Computed values

[HSE06] MoRhNi (space group P63/mmc, no. 194), same cell size and shape as TaRhNi: N(E) within ~0.2 eV of E_F = 0.539 states/eV per atom, spin polarization ratio near the Fermi energy = 19.35 %, maximum site-projected spin moment = 0.703 μB
[PBEsol] CuPtF6 (space group R-3, no. 148), +2% strain along [0001], no Poisson relaxation: N(E) within ~0.2 eV of E_F = 0.684 states/eV per atom, spin polarization ratio near the Fermi energy = -99.81 %, maximum site-projected spin moment = 0.656 μB, ΔE vs. the undeformed cell = 1.366 meV/atom, uniaxial tensile stress (negative in compression) = 1.752 GPa
[r²SCAN] YGe2 (space group P6/mmm, no. 191), same cell size and shape as YSi2: N(E) within ~0.2 eV of E_F = 0.526 states/eV per atom, Fermi-surface average of v_F = 7.582 10⁵ m/s
[BLYP] ZrTiSi (space group P-62m, no. 189): N(E) within ~0.2 eV of E_F = 0.809 states/eV per atom
[HSEsol] Co2GaGe (space group Fm-3m, no. 225), (001) biaxial strain, ε_∥ = +4.5%, ε_⊥ = 0: N(E) within ~0.2 eV of E_F = 0.275 states/eV per atom, spin polarization ratio near the Fermi energy = -24.88 %, maximum site-projected spin moment = 1.122 μB, ΔE vs. the undeformed cell = 52.06 meV/atom, half-trace of the in-plane stress tensor (compression negative) = 14.58 GPa
[BLYP] SrPt2In2 (space group I4/mmm, no. 139): N(E) within ~0.2 eV of E_F = 0.509 states/eV per atom
[HSE06] V5Ni (space group P2/m, no. 10), (001)-plane biaxial strain: +0.5%: N(E) within ~0.2 eV of E_F = 0.817 states/eV per atom, ΔE vs. the undeformed cell = 0.518 meV/atom, half-trace of the in-plane stress tensor (compression negative) = 1.169 GPa
[r²SCAN+rVV10] HfTaNb2C2 (space group P3m1, no. 156): N(E) within ~0.2 eV of E_F = 0.584 states/eV per atom
[HSE06] Zr2NbCo2 (space group Immm): N(E) within ~0.2 eV of E_F = 0.606 states/eV per atom
[PBEsol+U] Ti3O (space group R-3c, no. 167): N(E) within ~0.2 eV of E_F = 0.562 states/eV per atom
[MS0] HfRh6Ga (space group P4/mmm, no. 123): N(E) within ~0.2 eV of E_F = 0.681 states/eV per atom
[LDA+SOC] HfZr4Au (space group P4/mmm, no. 123): N(E) within ~0.2 eV of E_F = 1.148 states/eV per atom
[PBEsol+SOC] Pd2B (space group Pnnm, no. 58): N(E) within ~0.2 eV of E_F = 0.278 states/eV per atom
[WC] Zr3Pt2RhZn3 (space group P-62m, no. 189): N(E) within ~0.2 eV of E_F = 0.698 states/eV per atom
[PBEsol] Zr3Ni2Ga (space group P4/mmm, no. 123): N(E) within ~0.2 eV of E_F = 0.851 states/eV per atom, G_VRH = 36.83 GPa, Hill Young's modulus E_H = 101.3 GPa, single-crystal elastic constant C11 = 172.6 GPa, single-crystal elastic constant C12 = 119.8 GPa, single-crystal elastic constant C13 = 110.9 GPa
[SCAN] MgAuAgIn (space group F-43m, no. 216): N(E) within ~0.2 eV of E_F = 0.214 states/eV per atom, Fermi-surface average of v_F = 13.78 10⁵ m/s
[r²SCAN+SOC] LuAgZn2 (space group Fm-3m, no. 225): N(E) within ~0.2 eV of E_F = 0.328 states/eV per atom, Fermi-surface average of v_F = 7.280 10⁵ m/s
[r²SCAN] Co3Si (space group P63/mmc, no. 194), uniaxial strain ε = -2.4% along [0001]: N(E) within ~0.2 eV of E_F = 0.924 states/eV per atom, ΔE vs. the undeformed cell = 8.766 meV/atom, uniaxial tensile stress (negative in compression) = -11.71 GPa
[LDA] In2CO (space group P-4m2, no. 115): N(E) within ~0.2 eV of E_F = 0.098 states/eV per atom
[SCAN] AgCu (space group Pm-3m, no. 221), same cell size and shape as PdCu: N(E) within ~0.2 eV of E_F = 0.257 states/eV per atom, Fermi-surface average of v_F = 13.62 10⁵ m/s
[r²SCAN] Nb2Pd2LiAg (space group Amm2, no. 38), same cell size and shape as Zr2Pd2LiAg: N(E) within ~0.2 eV of E_F = 0.738 states/eV per atom
[PBEsol] TiTaRu4Al2 (space group P4/mmm, no. 123): N(E) within ~0.2 eV of E_F = 0.622 states/eV per atom, G_VRH = 113.9 GPa, Hill Young's modulus E_H = 295.4 GPa, single-crystal elastic constant C11 = 393.8 GPa, single-crystal elastic constant C12 = 166.5 GPa, single-crystal elastic constant C13 = 167.3 GPa
[r²SCAN] Ge3S2Se2Te2 (space group P3m1, no. 156), same cell size and shape as Sn3S2Se2Te2: N(E) within ~0.2 eV of E_F = 0.397 states/eV per atom
[HSE06] HfRh2Zn (space group Pmmm, no. 47), same cell size and shape as TaRh2Zn: N(E) within ~0.2 eV of E_F = 0.235 states/eV per atom, Fermi-surface average of v_F = 6.472 10⁵ m/s
[HSE06] K2AuBr2Cl2 (space group Cmmm), -1.5% biaxial strain in the (001) plane: N(E) within ~0.2 eV of E_F = 0.400 states/eV per atom, ΔE vs. the undeformed cell = 1.232 meV/atom, half-trace of the in-plane stress tensor (compression negative) = -0.477 GPa
[OFR2] TaPd2Ga (space group P4/mmm, no. 123): N(E) within ~0.2 eV of E_F = 0.620 states/eV per atom, Fermi-surface average of v_F = 5.058 10⁵ m/s
[HSE06] GdIr2Ga2 (space group I4/mmm), +2% uniaxial strain along [001]: N(E) within ~0.2 eV of E_F = 0.395 states/eV per atom, spin polarization ratio near the Fermi energy = -9.27 %, maximum site-projected spin moment = 7.145 μB, ΔE vs. the undeformed cell = 3.476 meV/atom, uniaxial tensile stress (negative in compression) = 3.059 GPa
[LDA] WRh (space group P4/mmm, no. 123): N(E) within ~0.2 eV of E_F = 0.475 states/eV per atom, Fermi-surface average of v_F = 7.521 10⁵ m/s
[HSE06] La2NiP2 (space group I4/mmm), +1.5% biaxial strain in the (100) plane: N(E) within ~0.2 eV of E_F = 0.141 states/eV per atom, ΔE vs. the undeformed cell = 4.503 meV/atom, half-trace of the in-plane stress tensor (compression negative) = 1.908 GPa
[r²SCAN+SOC] TaNbWMo (space group I4/mmm), -1% biaxial strain in the (001) plane: N(E) within ~0.2 eV of E_F = 0.615 states/eV per atom, ΔE vs. the undeformed cell = 4.316 meV/atom, half-trace of the in-plane stress tensor (compression negative) = -4.150 GPa
[WC] NiSi2 (space group I4/mcm, no. 140): N(E) within ~0.2 eV of E_F = 0.309 states/eV per atom
[r²SCAN] FeSi (space group Pm-3m, no. 221), (110)-plane biaxial strain: -2% (remark: doubtful: the average over energy may be far from the value at the Fermi level itself, and can even change the other way): N(E) within ~0.2 eV of E_F = 0.244 states/eV per atom